Calculated properties

crystal, space group, case, theory, remark, formation energy [eV]
KNi2In9, P6/mmm, "neutral missing indium atom (next to 8 In and 2 Ni), 24-atom cell, from the pure elements", DFT (LDA), -, 0.6
AsPTe3, -, "neutral missing tellurium atom (next to 3 P) in a sheet, 30-atom cell, from the pure elements", DFT-PBE, "doubtful: the k-mesh, or the interpolation on it, may be too coarse", 1.5